Calculated properties

transition-state theory on rev-vdW-DF2//r2SCAN+rVV10 gives the reaction [C6H6N]* + TiI4 → I* + [C6H6N]TiI3* at a full inhibitor layer of aniline (bound by aniline → C6H6N* + ½ H2; 4.5 per nm²), less one molecule per cell, on clean TiN (100) facet (1.78 nm² cell, gas at 10 Pa) (remark: not checked against measurements; a product has no bond to the surface, and might desorb; its electronic state is in doubt; other bonds change too; the product can fall back, so it assumes a further step that takes 1 s; with estimated vibrations) a log10 of the net rate per site in s⁻¹, ignoring competing reactions (250 °C) of -9.7, a log10 of the net rate per site in s⁻¹, ignoring competing reactions (400 °C) of -10.5 and a log10 of the net rate per site in s⁻¹, ignoring competing reactions (550 °C) of -11.1.
transition-state theory on rev-vdW-DF2//r2SCAN+rVV10 predicts that the reaction MoO2Cl2 → MoOCl2* + O* at a full inhibitor layer of (dimethylamino)dimethyl(octyl)silane (bound by SiMe2(nOct)(NMe2) → SiC12H28N* + ½ H2; 2.6 per nm²) on bare Mo(110) (1.54 nm² cell, gas at 10 Pa) (remark: not checked against measurements; from a constrained structure, not a true saddle; the adsorbed precursor is ionized, so this holds only at about one per cell; the top may be a constrained point on the way into the layer; with estimated vibrations) has a Arrhenius activation energy of the reaction from the adsorbed state (400 °C) of 0.84 eV and a log10 of the rate constant of the reaction from the adsorbed state in s⁻¹ (400 °C) of 5.5.
transition-state theory on rev-vdW-DF2//r2SCAN+rVV10 predicts that tetrakis(dimethylamido)hafnium adsorbed on a full inhibitor layer of (3-aminopropyl)triethoxysilane (bound by APTES → SiC9H22NO3* + H*; 1.7 per nm²), less one molecule per cell, on amorphous Si3N4 with 4.3 NH2 and 4.3 NH per nm² (1.16 nm² cell, gas at 10 Pa) (remark: not checked against measurements; one patch of a glass that a learned potential made; the slab has a lower form; with estimated vibrations) has a log10 of the equilibrium fractional coverage by the intact molecule, ignoring reactions (250 °C) of -14.6.
transition-state theory on optB88-vdW//r2SCAN+rVV10 predicts that GaCl3 adsorbed on a full inhibitor layer of aniline (bound by aniline + OH* → C6H6N* + H2O; 4.5 per nm²), less one molecule per cell, on a-Al2O3 with a surface OH coverage of 7.2 per nm² (1.11 nm² cell, gas at 10 Pa) (remark: not checked against measurements; it binds more strongly between the inhibitors; one patch of a glass that a learned potential made; rates may be too high at low temperature; the slab has a lower form; with estimated vibrations) has a log10 of the equilibrium fractional coverage by the intact molecule, ignoring reactions (250 °C) of -2.0.
transition-state theory on rev-vdW-DF2//r2SCAN+rVV10 predicts that the reaction [C4H9S]* + Ru(EtCp)2 → EtCp* + [C4H9S]Ru(EtCp) (Ru(EtCp)2 = bis(ethylcyclopentadienyl)ruthenium) at a full inhibitor layer of butanethiol (bound by BuSH → C4H9S* + ½ H2; 5.9 per nm²) on clean Cu(100) surface (1.01 nm² cell, gas at 10 Pa) (remark: not checked against measurements; a surface atom is drawn up, over an unknown barrier; an inhibitor lifts off the surface, over an unknown barrier; crowded by its periodic images; from a constrained structure, not a true saddle; the final products' energy is unknown; with estimated vibrations) has a log10 of the net rate per site in s⁻¹, ignoring competing reactions (150 °C) of -50.2, a log10 of the net rate per site in s⁻¹, ignoring competing reactions (250 °C) of -40.7 and a log10 of the net rate per site in s⁻¹, ignoring competing reactions (350 °C) of -34.3.
transition-state theory on r2SCAN+rVV10 predicts that MoOCl4 adsorbed on a full inhibitor layer of aniline (bound by aniline → C6H6N* + ½ H2; 2.7 per nm²) on bare W(110) (1.48 nm² cell) (remark: not checked against measurements; the inhibitors move aside, over an unknown barrier; with estimated vibrations) has a Arrhenius activation energy of molecular desorption (400 °C) of 3.38 eV, a log10 of the prefactor of molecular desorption in s⁻¹ (400 °C) of 18.0, a log10 of the rate constant of molecular desorption in s⁻¹ (250 °C) of -14.6, a log10 of the rate constant of molecular desorption in s⁻¹ (400 °C) of -7.3 and a log10 of the rate constant of molecular desorption in s⁻¹ (550 °C) of -2.7.
r2SCAN+rVV10 gives the reaction Hf(NMe2)4 → C8H23HfN4* + H* (by C-H scission; Hf(NMe2)4 = tetrakis(dimethylamido)hafnium) at a full inhibitor layer of bis(dimethylamino)dimethylsilane (bound by SiMe2(NMe2)2 + H* → SiC4H12N* + C2H7N; 1.9 per nm²) on disordered RuO2/Ru(0001) with 3.8 OH nm⁻², a stand-in for ruthenium's native oxide (1.57 nm² cell) (remark: one patch of a glass that a learned potential made) a Bader charge of the reacting Ru atom at the transition state of 1.25 e, a Bader charge of the reacting O atom at the transition state of -0.85 e, a Bader charge of the reacting C atom at the transition state of 0.38 e and a Bader charge of the reacting H atom at the transition state of 0.33 e.
transition-state theory on rev-vdW-DF2//r2SCAN+rVV10 gives the reaction Si-H* + Ru(dmbd)(CO)3 → Si-Ru(CO)3(dmbd·H)* (Ru(dmbd)(CO)3 = tricarbonyl(2,3-dimethylbutadiene)ruthenium) on silicon (100)-(2×1) surface in which every dimer carries one NH2 group and one hydrogen atom (NH2 always on the same side of the row) (1.18 nm² cell, gas at 10 Pa) (remark: this method missed its lab check on sticking probabilities; the product can fall back, so it assumes a further step that takes 1 s; the saddle may be that of another motion; with estimated vibrations) a log10 of the net rate per site in s⁻¹, ignoring competing reactions (150 °C) of -15.2, a log10 of the net rate per site in s⁻¹, ignoring competing reactions (250 °C) of -14.9, a log10 of the net rate per site in s⁻¹, ignoring competing reactions (350 °C) of -14.9 and a log10 of the net rate per site in s⁻¹, ignoring competing reactions (450 °C) of -14.8.
r2SCAN+rVV10 gives the reaction MoCl5 → MoCl4* + Cl* at a full inhibitor layer of acetic acid (bound by AcOH + OH* → C2H3O2* + H2O; 3.4 per nm²) on amorphous WO3 with 4.1 × 10¹⁴ OH/cm² (model of W native oxide) (1.46 nm² cell) (remark: not checked against measurements; one patch of a glass that a learned potential made) a transition-state energy (relative to the separated reactants) of -0.65 eV, an activation barrier (from the adsorbed state) of 0.49 eV, a shift of the transition-state energy by the inhibitor (inhibited less uninhibited surface, each at its best site) of 0.09 eV and a reaction energy (from the separated reactants to the adsorbed products) of -1.36 eV.
HSE06-D3(BJ)//r2SCAN+rVV10 gives the reaction MoCp2H2 → MoH(C5H5)2* + H* (MoCp2H2 = bis(cyclopentadienyl)dihydridomolybdenum) on a-Ta2O5 with a surface OH coverage of 4.7 per nm² (1.27 nm² cell) (remark: not checked against measurements; one patch of a glass that a learned potential made; the slab has a lower form) a reaction energy (from the separated reactants to the adsorbed products) of -0.41 eV.
r2SCAN+rVV10 gives H2O adsorbed on a full inhibitor layer of 3-hexyne (bound by hexyne + H* → C6H11*; 2.8 per nm²) on wurtzite-structure (B4) CoO(0001) with 5.7 bridging OH per nm², standing in for the native oxide of cobalt (1.40 nm² cell) (remark: this method missed its lab check on layers' densities and losses; includes a rearrangement of the surface) a molecular adsorption energy (negative if bound) of -0.92 eV.
transition-state theory on optB88-vdW//r2SCAN+rVV10 predicts that the reaction Hf(NEtMe)4 → C12H31HfN4* + H* (by C-H scission; Hf(NEtMe)4 = tetrakis(ethylmethylamido)hafnium) on adsorbate-free (010) face of NiSi (Miller indices referred to the Pnma cell with b shortest) (2.26 nm² cell, gas at 10 Pa) (remark: r2SCAN+rVV10 missed its lab check on sticking probabilities; assumes that the H is carried off; the slab has a lower form; with estimated vibrations) has a log10 of the net rate per site in s⁻¹, ignoring competing reactions (150 °C) of 0.6, a log10 of the net rate per site in s⁻¹, ignoring competing reactions (250 °C) of 3.0, a log10 of the net rate per site in s⁻¹, ignoring competing reactions (350 °C) of 2.6 and a log10 of the net rate per site in s⁻¹, ignoring competing reactions (450 °C) of 1.1.
transition-state theory on HSE06-D3(BJ)//r2SCAN+rVV10 gives the reaction O-H* + Hf(NMe2)4 → O-Hf(NMe2)3* + HNMe2 (Hf(NMe2)4 = tetrakis(dimethylamido)hafnium) at a full inhibitor layer of pyrrole (bound by pyrrole + OH* → C4H4N* + H2O; 3.3 per nm²), less one molecule per cell, on a-HfO2 with a surface OH coverage of 6.7 per nm² (1.19 nm² cell, gas at 10 Pa) (remark: not checked against measurements; one patch of a glass that a learned potential made; the top may be a constrained point on the way into the layer; with estimated vibrations) a log10 of the net rate per site in s⁻¹, ignoring competing reactions (150 °C) of 4.0, a log10 of the net rate per site in s⁻¹, ignoring competing reactions (250 °C) of 3.0 and a log10 of the net rate per site in s⁻¹, ignoring competing reactions (350 °C) of 1.6.
transition-state theory on rev-vdW-DF2//r2SCAN+rVV10 gives the reaction HfCl4 → HfCl4* (between the inhibitors) at a full inhibitor layer of butyltrihydroxysilane (bound by Si(nBu)(OH)3 → SiC4H11O3* + ½ H2; 5.1 per nm²), less one molecule per cell, on bare Ru(0001) (1.57 nm² cell, gas at 10 Pa) (remark: not checked against measurements; from a constrained structure, not a true saddle; the reference layer relaxed to a lower form; the top may be a constrained point on the way into the layer; with estimated vibrations) a log10 of the net rate per site in s⁻¹, ignoring competing reactions (150 °C) of -8.2, a log10 of the net rate per site in s⁻¹, ignoring competing reactions (250 °C) of -6.7 and a log10 of the net rate per site in s⁻¹, ignoring competing reactions (350 °C) of -5.7.
transition-state theory on optB88-vdW//r2SCAN+rVV10 (no better than guessing on published processes) predicts that the initial uptake of Ge2H6 with no inhibitor on bare Si(100), with buckled dimers (p(2×2)) versus amorphous HfO2 with 6.7 OH per nm² (precursor at 10 Pa) (remark: r2SCAN+rVV10 missed its lab check on sticking probabilities; first steps on ideal surfaces, not a film's selectivity; one patch of a glass that a learned potential made; the limits are for a further step that takes 1 s or no time; this approach missed its lab check on selectivity; uptake on HfO2 is rough) has a lower limit of log10 of the uptake rate on bare Si over that on HfO2 (400 °C) of 4.9, a lower limit of log10 of the uptake rate on bare Si over that on HfO2 (500 °C) of 4.2, a lower limit of log10 of the uptake rate on bare Si over that on HfO2 (600 °C) of 2.6, a upper limit of log10 of the uptake rate on bare Si over that on HfO2 (400 °C) of 7.4, a upper limit of log10 of the uptake rate on bare Si over that on HfO2 (500 °C) of 6.5 and a upper limit of log10 of the uptake rate on bare Si over that on HfO2 (600 °C) of 6.5.
rev-vdW-DF2//r2SCAN+rVV10 predicts that the reaction RuCp2 → C10H9Ru* + H* (by C-H scission; RuCp2 = bis(cyclopentadienyl)ruthenium) on clean Ir(111) surface (1.02 nm² cell) (remark: r2SCAN+rVV10 missed its lab check on barriers; a higher saddle may lie on the way; crowded by its periodic images; the adsorbed molecule has a nearly broken bond) has an activation barrier (from the adsorbed state) of 1.35 eV.
transition-state theory on HSE06-D3(BJ)//r2SCAN+rVV10 predicts that the reaction O-H* + Ru(tmm)(CO)3 → O-Ru(CO)3(tmm·H)* (Ru(tmm)(CO)3 = tricarbonyl(trimethylenemethane)ruthenium) at a full inhibitor layer of (dimethylamino)trimethylsilane (bound by SiMe3(NMe2) + H* → SiC3H9* + C2H7N; 2.5 per nm²), less one molecule per cell, on α-cristobalite SiO2(101) surface with a single-silanol density of 4.9 nm⁻² (1.63 nm² cell, gas at 10 Pa) (remark: not checked against measurements; the product can fall back, so it assumes a further step that takes 1 s; with estimated vibrations) has a log10 of the net rate per site in s⁻¹, ignoring competing reactions (150 °C) of -8.9, a log10 of the net rate per site in s⁻¹, ignoring competing reactions (250 °C) of -9.8 and a log10 of the net rate per site in s⁻¹, ignoring competing reactions (350 °C) of -10.5.
transition-state theory on r2SCAN+rVV10 gives Si2H6 adsorbed on Ge(100)-(2×1), with one H on each dimer atom (1.28 nm² cell, gas at 10 Pa) (remark: not checked against measurements) a log10 of the equilibrium fractional coverage by the intact molecule, ignoring reactions (250 °C) of -8.5.
transition-state theory on r2SCAN+rVV10 (no better than guessing on published processes) gives the initial uptake of Mo(CO)6 with no inhibitor on Cu(100), with half a layer of Cl in fourfold hollows (c(2×2)) versus amorphous SiO2 with 4.1 OH per nm² (precursor at 10 Pa) (remark: this method missed its lab check on sticking probabilities; first steps on ideal surfaces, not a film's selectivity; one patch of a glass that a learned potential made; the slab has a lower form; this approach missed its lab check on selectivity; uptake on Cl-covered Cu may be too high) a log10 of the uptake rate on Cl-covered Cu over that on SiO2 (150 °C) of -6.9, a log10 of the uptake rate on Cl-covered Cu over that on SiO2 (250 °C) of -5.4 and a log10 of the uptake rate on Cl-covered Cu over that on SiO2 (350 °C) of -4.4.
r2SCAN+rVV10 predicts that the reaction C4H9S* + H2O → BuSH + OH* at a full inhibitor layer of butanethiol (bound by BuSH → C4H9S* + H*; 5.1 per nm²) on bare C54-TiSi2(001) (1.57 nm² cell) (remark: this method missed its lab check on layers' densities and losses; a higher saddle may lie on the way; the slab has a lower form) has an activation barrier (from the adsorbed state) of 0.47 eV and a transition-state energy (relative to the separated reactants) of 0.23 eV.
r2SCAN+rVV10 gives SiH3Cl adsorbed on 2×1 reconstruction of the Si0.5Ge0.5 (100) surface terminated with one hydrogen per dimerized atom (1.22 nm² cell) (remark: not checked against measurements; one random arrangement of the alloy) a molecular adsorption energy (negative if bound) of -0.27 eV.
rev-vdW-DF2//r2SCAN+rVV10 gives the reaction O-H* + Hf(MeCp)2Me(OMe) → O-Hf(MeCp)2Me* + MeOH (Hf(MeCp)2Me(OMe) = methoxo(methyl)bis(methylcyclopentadienyl)hafnium) on amorphous InGaZnO4 with 6.9 OH per nm² (1.16 nm² cell) (remark: not checked against measurements; one patch of a glass that a learned potential made; the slab has a lower form) a reaction energy (from the separated reactants to the adsorbed products) of -1.55 eV, a reaction energy (from the separated reactants to the separated products) of -0.64 eV and a desorption energy of the gaseous product of 0.92 eV.
transition-state theory on optB88-vdW//r2SCAN+rVV10 gives the reaction Ru(cymene)(chd) → Ru(cymene)* + chd* (Ru(cymene)(chd) = (1,3-cyclohexadiene)(p-cymene)ruthenium) on clean Co(0001) surface (1.47 nm² cell, gas at 10 Pa) (remark: r2SCAN+rVV10 missed its lab check on sticking probabilities; a lower, reacted state exists) a log10 of the net rate per site in s⁻¹, ignoring competing reactions (150 °C) of 3.2, a log10 of the net rate per site in s⁻¹, ignoring competing reactions (250 °C) of 2.6, a log10 of the net rate per site in s⁻¹, ignoring competing reactions (350 °C) of 2.0 and a log10 of the net rate per site in s⁻¹, ignoring competing reactions (450 °C) of 1.7.